Calculated properties

CrGa3 (P42/mnm), neutral Ga-on-Cr antisite, 32-atom cell, Ga-rich; LDA (remark: doubtful: it includes the strain energy of another functional's geometry); defect formation enthalpy ΔHf 1.26 eV